{"formula": "KCuSe", "sg": "P6₃/mmc", "xc": "DD-RSH-CAM with spin-orbit coupling", "calculated smallest vertical gap relative to the band gap Eg, both from DD-RSH-CAM [eV]": 0.00}
{"formula": "SrZnPF", "sg": "P4/nmm", "xc": "r²SCAN, of the electrons alone, at long wavelengths", "optical index n": 2.498, "birefringence": 0.596}
{"formula": "AuCu3-type PrSn₃", "xc": "r²SCAN", "heat of formation [eV atom⁻¹]": -0.49, "expt.": "formation enthalpy = -55.94 kcal/mol (AuCu3 type, 298 K, DTA)"}
{"formula": "BiIO₄", "sg": "C222₁", "xc": "r²SCAN+rVV10", "heat of formation [eV atom⁻¹]": -0.81}
{"formula": "La17Sc15O48", "sg": "P-1", "xc": "r²SCAN, of the electrons alone, at long wavelengths", "optical index n": 2.149, "birefringence": 0.046}
{"formula": "sodium hafnate", "sg": "C2/m", "xc": "r²SCAN+rVV10", "heat of formation [eV atom⁻¹]": -2.89}
{"formula": "Ba2HoSbO6", "sg": "Fm-3m", "xc": "r²SCAN", "bulk elastic modulus [GPa]": 148}
{"formula": "Y₂MgZn₂", "sg": "Cmmm", "xc": "GGA-PBE", "minimum plasma frequency over all directions [eV]": 3.54, "largest principal plasma frequency [eV]": 4.17, "square root of the Fermi-surface average of v_F² [10⁵ m/s]": 3.49, "ρλ product [10⁻¹⁶ Ω m²]": 13.0, "resistivity × electron MFP, best axis [10⁻¹⁶ Ω m²]": 10.1, "resistivity–mean free path product along the least favorable axis [10⁻¹⁶ Ω m²]": 16.1}
{"formula": "Mg₆RhGe₂H₆", "sg": "P-3m1", "xc": "r²SCAN", "net magnetic moment μ [μB/atom]": 0.00}
{"formula": "sodium metaantimonite", "sg": "C2/c", "xc": "r²SCAN", "maximum phonon frequency ω_max at the Gamma point (no NAC) [cm^-1]": 613, "ν (strongest Raman line) [cm^-1]": 54, "differential Raman cross-section per unit volume of the most intense peak above 50 cm⁻¹ [10⁻⁹ per cm and steradian]": 1754.4, "combined scattering efficiency of all Raman peaks above 50 cm⁻¹ (longitudinal optical phonons omitted) [10⁻⁹ per cm and steradian]": 3310.9, "integrated intensity of the strongest Raman peak relative to the total above 50 cm⁻¹ (LO modes excluded) [%]": 53}
{"formula": "ordered Cd₀.₇₅Zn₀.₂₅GeO₃", "sg": "R-3", "xc": "r²SCAN", "r2SCAN-calculated ε_inf": 4.16}
{"formula": "RbH₂IBr₂", "sg": "Cm", "case": "gap: HSE06, wavelength: 589, thickness: 500", "xc": "PBE with spin-orbit coupling, by independent particles and with the shift to HSE06's gap, at long wavelengths", "n(0) (IPA, with SOC)": 1.78, "independent-particle birefringence in the long-wavelength limit including SOC": 0.264}
{"formula": "KMnTe2", "sg": "I-4m2", "xc": "r²SCAN", "net magnetic moment μ [μB/atom]": 1.00}
{"formula": "HfCrAl₆", "sg": "Cmmm", "xc": "GGA-PBE", "heat of formation [eV atom⁻¹]": -0.20}
{"formula": "Bi₂MgO₃(TeO₃)", "sg": "R3", "xc": "r²SCAN", "static dielectric constant ε0": 14.1}
{"formula": "Cs2H(SH)", "sg": "I4/m", "xc": "r²SCAN+rVV10", "volume per atom [Å³ per atom]": 26.0}
{"formula": "Cs₂TeSeS", "sg": "Pnma", "xc": "r²SCAN+rVV10", "calculated smallest direct gap [eV]": 1.27}
{"formula": "ordered PdTe₀.₅Se₀.₅", "sg": "R3m", "xc": "optB86b-vdW", "heat of formation [eV atom⁻¹]": -0.24}
{"formula": "ZrRhP", "sg": "Pnma", "xc": "r²SCAN", "volumetric mass density [g/cm^3]": 8.15, "energy relative to the most stable decomposition products [meV per atom]": -187, "cohesive energy [eV atom⁻¹]": 6.23, "density of states at the Fermi level [per eV per atom]": 0.08}
{"formula": "UHf₃C₄", "sg": "I4/mmm", "xc": "GGA-PBEsol", "resistivity of a square wire of width 8 nm at 300 K [micro-ohm cm]": 22.9}
{"formula": "NaY₂AgSe₄", "sg": "P2/m", "xc": "r²SCAN+rVV10", "volume per atom [Å³ per atom]": 24.4}
{"formula": "LuAlF₆", "sg": "P4₂/mcm", "xc": "r²SCAN", "heat of formation [eV atom⁻¹]": -4.05}
{"formula": "kiddcreekite (Cu₆SnWS₈)", "xc": "r²SCAN", "net magnetic moment μ [μB/atom]": 0.00}
{"formula": "Ba[BO(OH)2]2", "sg": "C2/m", "xc": "HSE06, on the structure from r²SCAN, of the electrons alone, at long wavelengths", "n (HSE06)": 1.552, "HSE06 birefringence": 0.149}